Simulation summary

Compound; Space group; System; Functional; Result; expt.
LuFrS₂; P6₃/mmc; -; r2SCAN meta-GGA; "mass per unit volume 6.712 g/cm³; ⟨dNN⟩ 2.925 angstrom; lattice parameter along the a axis 4.019 angstrom; cell length c 16.35 angstrom; ⟨d⟩ from the S site to its 3 NNs 2.724 angstrom"; -
ScPd2InGa2; P-3m1; -; r2SCAN meta-GGA; "mass per unit volume 8.211 g/cm³; ⟨dNN⟩ 2.679 angstrom; lattice parameter along the a axis 4.416 angstrom; cell length c 6.132 angstrom; ⟨d⟩ from the In site to its 14 NNs 3.027 angstrom"; -
Al₂AgRu₂Ti; Cmmm; -; r2SCAN meta-GGA; "mass per unit volume 7.946 g/cm³; ⟨dNN⟩ 2.590 angstrom; lattice parameter along the a axis 4.378 angstrom; length of lattice vector b 12.58 angstrom; cell length c 3.126 angstrom; ⟨d⟩ from the Ag site to its 8 NNs 2.692 angstrom"; -
BiAgBaS₃; P2₁/m; -; HSE06 hybrid DFT; "mass per unit volume 5.774 g/cm³; ⟨dNN⟩ 2.743 angstrom; lattice parameter along the a axis 8.574 angstrom; length of lattice vector b 4.163 angstrom; cell length c 9.172 angstrom; cell angle beta (conventional cell) 104.8 degrees"; -
Cu₂BiLaO₂Te₂; P4mm; -; GGA-PBEsol; "mass per unit volume 8.177 g/cm³; ⟨dNN⟩ 2.485 angstrom; lattice parameter along the a axis 4.078 angstrom; cell length c 9.306 angstrom; ⟨d⟩ from the Bi site to its 4 NNs 2.348 angstrom"; -
AgIr7; P4/mmm; -; r2SCAN meta-GGA; "mass per unit volume 20.70 g/cm³; ⟨dNN⟩ 2.691 angstrom; lattice parameter along the a axis 2.724 angstrom; cell length c 15.71 angstrom; ⟨d⟩ from the Ir site to its 12 NNs 2.729 angstrom"; -
zincblende AlAs; -; -0.75% biaxial strain in the (001) plane; r2SCAN meta-GGA; "mass per unit volume 3.730 g/cm³; ⟨dNN⟩ 2.452 angstrom; shortest As–neighbor distance in the first coordination shell 2.452 angstrom; d_max from As to its first coordination shell 2.452 angstrom; strain perpendicular to the (001) plane 0.709 %"; unstrained AlAs (zincblende, F-43m): density 3.76 g/cm³
Zn₂OsY₃; P4/mmm; -; GGA-PBEsol; "mass per unit volume 7.769 g/cm³; ⟨dNN⟩ 2.974 angstrom; lattice parameter along the a axis 3.449 angstrom; cell length c 10.56 angstrom; ⟨d⟩ from the Os site to its 8 NNs 2.928 angstrom"; -
Mg₃BaTe₄; P4/mmm; -; r2SCAN meta-GGA; "mass per unit volume 4.707 g/cm³; ⟨dNN⟩ 2.937 angstrom; lattice parameter along the a axis 4.556 angstrom; cell length c 12.25 angstrom; ⟨d⟩ from the Mg site to its 6 NNs 3.139 angstrom"; -
InMgZr₂; Pmmm; -; r2SCAN meta-GGA; "mass per unit volume 6.081 g/cm³; ⟨dNN⟩ 3.121 angstrom; lattice parameter along the a axis 3.227 angstrom; length of lattice vector b 4.344 angstrom; cell length c 6.264 angstrom; ⟨d⟩ from the Mg site to its 12 NNs 3.147 angstrom"; -
SnInRhRu; F4̄3m; -; r2SCAN meta-GGA; "mass per unit volume 11.01 g/cm³; ⟨dNN⟩ 2.777 angstrom; lattice parameter along the a axis 6.414 angstrom; ⟨d⟩ from the In site to its 8 NNs 2.777 angstrom"; -
Ru₃Ir; P6₃/mmc; -; r2SCAN meta-GGA; "mass per unit volume 15.07 g/cm³; ⟨dNN⟩ 2.654 angstrom; lattice parameter along the a axis 5.420 angstrom; cell length c 4.293 angstrom; ⟨d⟩ from the Ir site to its 12 NNs 2.686 angstrom"; -
Rb₄I₃BrF₄; Amm2; -; HSE06 hybrid DFT; "mass per unit volume 3.976 g/cm³; ⟨dNN⟩ 2.632 angstrom; lattice parameter along the a axis 5.922 angstrom; length of lattice vector b 5.912 angstrom; cell length c 20.96 angstrom; mean nearest-neighbour (NN) distance of bromine for a coordination number of 2 2.738 angstrom"; -
GeCO₂Cl; C2/m; -; r2SCAN meta-GGA; "mass per unit volume 2.796 g/cm³; ⟨dNN⟩ 1.623 angstrom; lattice parameter along the a axis 6.066 angstrom; length of lattice vector b 6.267 angstrom; cell length c 9.554 angstrom; cell angle beta (conventional cell) 95.92 degrees"; -
Al₂GaIn₂Sb₅; I4̄m2; -; r2SCAN meta-GGA; "mass per unit volume 5.068 g/cm³; ⟨dNN⟩ 2.710 angstrom; lattice parameter along the a axis 4.466 angstrom; cell length c 31.62 angstrom; ⟨d⟩ from the Sb site to its 4 NNs 2.737 angstrom"; -
KNaRbIrH6; F-43m; -; r2SCAN meta-GGA; "mass per unit volume 3.949 g/cm³; ⟨dNN⟩ 2.009 angstrom; lattice parameter along the a axis 8.347 angstrom; ⟨d⟩ from the Na site to its 12 NNs 2.982 angstrom"; -
Ta₂MgO₆; C2/m; -; r2SCAN meta-GGA; "mass per unit volume 7.202 g/cm³; ⟨dNN⟩ 1.880 angstrom; lattice parameter along the a axis 9.832 angstrom; length of lattice vector b 3.754 angstrom; cell length c 6.672 angstrom; cell angle beta (conventional cell) 115.4 degrees"; -
BaTiSe3; P4mm; -; r2SCAN meta-GGA; "mass per unit volume 5.357 g/cm³; ⟨dNN⟩ 2.662 angstrom; lattice parameter along the a axis 5.021 angstrom; cell length c 5.190 angstrom; mean first-shell distance at the Se site 2.496 angstrom"; -
LiLaTe2; P-3m1; -; r2SCAN meta-GGA; "mass per unit volume 5.201 g/cm³; ⟨dNN⟩ 3.148 angstrom; lattice parameter along the a axis 4.480 angstrom; cell length c 7.368 angstrom; ⟨d⟩ from the Li site to its 6 NNs 3.120 angstrom"; -
AlCrMnW; F4̄3m; -; r2SCAN meta-GGA; "mass per unit volume 10.08 g/cm³; ⟨dNN⟩ 2.571 angstrom; lattice parameter along the a axis 5.938 angstrom; ⟨d⟩ from the Cr site to its 8 NNs 2.571 angstrom"; -
Cu₂GeSe₃; Cmc2₁; -; r2SCAN meta-GGA; "mass per unit volume 5.605 g/cm³; ⟨dNN⟩ 2.382 angstrom; lattice parameter along the a axis 11.73 angstrom; length of lattice vector b 6.791 angstrom; cell length c 6.498 angstrom; minimum Cu–neighbor distance d_min 2.399 angstrom"; Cu2GeSe3 (tetragonal): density 5.57 g/cm³ (experimental, not X-ray)
Cu₂RbCsBrCl₃; Cm; -; HSE06 hybrid DFT; "mass per unit volume 3.743 g/cm³; ⟨dNN⟩ 2.646 angstrom; lattice parameter along the a axis 14.81 angstrom; length of lattice vector b 4.153 angstrom; cell length c 7.669 angstrom; cell angle beta (conventional cell) 90.52 degrees"; -
Co₆WMo; Cmmm; -; GGA-PBEsol; "mass per unit volume 11.67 g/cm³; ⟨dNN⟩ 2.514 angstrom; lattice parameter along the a axis 5.036 angstrom; length of lattice vector b 7.107 angstrom; cell length c 5.036 angstrom; mean nearest-neighbour (NN) distance of molybdenum for a coordination number of 12 2.515 angstrom"; -
AlSeH; P1; -; rVV10; "mass per unit volume 2.747 g/cm³; ⟨dNN⟩ 1.907 angstrom; lattice parameter along the a axis 3.803 angstrom; length of lattice vector b 3.804 angstrom; cell length c 10.32 angstrom; ⟨d⟩ from the Al site to its 4 NNs 2.510 angstrom"; -
AlRu₄Nb₃; I4/mmm; -; r2SCAN meta-GGA; "mass per unit volume 9.744 g/cm³; ⟨dNN⟩ 2.670 angstrom; lattice parameter along the a axis 4.356 angstrom; cell length c 12.75 angstrom; ⟨d⟩ from the Al site to its 14 NNs 2.846 angstrom"; -
Sn₃CdTe₄; P4/mmm; -; r2SCAN meta-GGA; "mass per unit volume 6.512 g/cm³; ⟨dNN⟩ 3.104 angstrom; lattice parameter along the a axis 4.452 angstrom; cell length c 12.60 angstrom; ⟨d⟩ from the Te site to its 6 NNs 3.148 angstrom"; -
ZnMg₅; R32; -; r2SCAN meta-GGA; "mass per unit volume 2.489 g/cm³; ⟨dNN⟩ 3.065 angstrom; lattice parameter along the a axis 5.348 angstrom; cell length c 15.10 angstrom; ⟨d⟩ from the Zn site to its 12 NNs 3.080 angstrom"; -
Cu2SnSiAs4; I-42m; -; r2SCAN meta-GGA; "mass per unit volume 5.428 g/cm³; ⟨dNN⟩ 2.402 angstrom; lattice parameter along the a axis 5.467 angstrom; cell length c 11.74 angstrom; mean nearest-neighbour (NN) distance of copper for a coordination number of 4 2.374 angstrom"; -
Sn₂Mo₃V₃; R32; -; r2SCAN meta-GGA; "mass per unit volume 8.971 g/cm³; ⟨dNN⟩ 2.568 angstrom; lattice parameter along the a axis 7.096 angstrom; cell length c 8.635 angstrom; ⟨d⟩ from the Sn site to its 12 NNs 2.801 angstrom"; -
AuRbKBr₃Cl; Pm; -; r2SCAN meta-GGA; "mass per unit volume 4.073 g/cm³; ⟨dNN⟩ 2.750 angstrom; lattice parameter along the a axis 7.377 angstrom; length of lattice vector b 4.325 angstrom; cell length c 7.631 angstrom; cell angle beta (conventional cell) 92.34 degrees"; -
Ca₂Ge₂Te₃Se; Pm; -; r2SCAN meta-GGA; "mass per unit volume 4.974 g/cm³; ⟨dNN⟩ 2.965 angstrom; lattice parameter along the a axis 7.468 angstrom; length of lattice vector b 4.314 angstrom; cell length c 7.537 angstrom; cell angle beta (conventional cell) 109.1 degrees"; -
LuLa₃Se₄F₄; Imm2; -; HSE06 hybrid DFT; "mass per unit volume 5.370 g/cm³; ⟨dNN⟩ 2.540 angstrom; lattice parameter along the a axis 5.771 angstrom; length of lattice vector b 8.551 angstrom; cell length c 12.33 angstrom; mean nearest-neighbour (NN) distance of lutetium for a coordination number of 3 2.278 angstrom"; -